Simulation summary

When Mo3NiB3 (Cmcm) is calculated with DFT-r2SCAN, the cell length a is 3.178 angstrom, the length of lattice vector b is 8.409 angstrom and the cell length c is 10.73 angstrom.
We ran DFT-r2SCAN on neutral v_{Ta} in BiPd6Ta (#123) (32-site supercell) and found that its mean outward NN displacement Δr around the defect is 0.014 angstrom and its maximum change in position of a host atom is 0.124 angstrom.
When Cu3PtCo4O8 (R-3m) is calculated with OFR2 (remark: doubtful), the DOS near E_F (about ±0.4 eV) is 0.293 states/eV per atom.
We ran DFT-r2SCAN on the (11-20) facet of Al5Co2NiRu2 (#166) (8.2 Å thin film) and found that its DOS near E_F (about ±0.2 eV) is 0.613 states/eV per atom.
When neutral Cu_{i} in CdHg2S2Se (#5) (24-atom simulation cell, with respect to the elemental phases) is calculated with mBEEF (remark: doubtful: it includes the strain energy of another functional's geometry), the energy of formation is 1.48 eV.
When MnPd3Pt4 (#12) is calculated with DFT-PBEsol, the cell length a is 5.485 angstrom, the length of lattice vector b is 5.483 angstrom and the cell length c is 8.218 angstrom.
We ran r2SCAN+SOC on neutral v_{Pt} (next to 3 S and 3 Se) in Pt2SSe5Ta (#156) (36-atom simulation cell, with respect to the elemental phases) (remark: doubtful: it includes the strain energy of another functional's geometry) and found that its energy of formation is 3.97 eV.
We ran DFT-HSE06 on the (11-20) facet of BeCdSSe (#156) (17.1 Å thin film) and found that its electron affinity is 3.24 eV.
We ran MACE-MPA-0 (machine-learned potential) on BaCsH6Ir (#216) and found that its lowest Γ-point phonon frequency excluding acoustic modes (imaginary reported as negative) is 60.05 cm^-1.
We ran OFR2 on Ba5Ca (#189) (remark: doubtful: it includes the strain energy of another functional's geometry) and found that its E_f is 0.03 eV per atom.
We ran DFT-r2SCAN on the (100) facet of CaLa2Ni2 (#65) (8.3 Å thin film) and found that its DOS near E_F (about ±0.2 eV) is 0.943 states/eV per atom.
When AsHoO4 (#141) is calculated with DFT-PBEsol, the net magnetization is 0.67 μB per atom.
When a neutral Au-on-Zn antisite in Mg2Sc2Au2AgZn (P-4m2) (32-atom cell, from the pure elements) is calculated with DFT-HSE06 (remark: doubtful: it includes the strain energy of another functional's geometry), the energy of formation is -0.83 eV.
When BiOS2Te (#129) is calculated with DFT (LDA), the DOS near E_F (about ±0.4 eV) is 0.191 states/eV per atom.
When a neutral As vacancy (next to 2 Ga and 2 In) in In3Ga3P4As2 (Pmm2) (24-atom cell, from the pure elements) is calculated with DFT-HSE06 (remark: doubtful: it includes the strain energy of another functional's geometry), the energy of formation is 2.80 eV.
When Mn_{Al} (site 1 of 2) in D022 Al3V (#139) (6.67% Mn-doped) is calculated with DFT-HSE06, the spin polarization P close to the Fermi level is -68.59 %, the total spin magnetic moment of the cell is 6.152 Bohr magnetons and the max. atomic spin moment m_s is 4.052 Bohr magnetons.
When CdHg4S2Se3 (Imm2) is calculated with DFT-PBEsol, the E_f is -0.27 eV per atom.
We ran DFT-HSE06 on Pd_{Ni} in ilmenite NiO3Ti (site fraction 1/8) (remark: not the ground state; doubtful: the run may have ended in a false, metastable or unconverged electronic or spin state) and found that its calculated widest band gap in the vicinity of the Fermi level is 2.829 eV, its calculated occupied-unoccupied gap is 2.829 eV and its total spin magnetic moment of the cell is 12 Bohr magnetons.
We ran HISS on the (11-20) facet of CuInPd2 (#156) (7.3 Å thin film) and found that its calculated bandgap is 0.00 eV.
We ran DFT-r2SCAN on neutral Sb_{In} (next to 4 As) in Al4As3In2Sb3 (#156) (48-atom simulation cell, with respect to the elemental phases) (remark: doubtful: it includes the strain energy of another functional's geometry) and found that its energy of formation is 2.26 eV.
We ran vdW-DF on As substituting for Te in MgTe (R-3m) (1 in 14) and found that its total spin magnetic moment of the cell is 0.998 Bohr magnetons and its max. atomic spin moment m_s is 0.479 Bohr magnetons.
When TaNb5Co7 (R3m) is calculated with PET-OMat-S (machine-learned potential), the C44 is 73.53 GPa and the ν_H is 0.301.
When B2Fe3Ho (#191) is calculated with DFT-r2SCAN (remark: doubtful), the atomic volume is 11.4 Å³ per atom.
When a neutral Sb vacancy (site 5 of 6) in InAl5Sb6 (Pm) (24-atom cell) is calculated with DFT (LDA) (remark: doubtful), the total spin magnetic moment of the cell is 0.002 Bohr magnetons and the max. atomic spin moment m_s is 0.000 Bohr magnetons.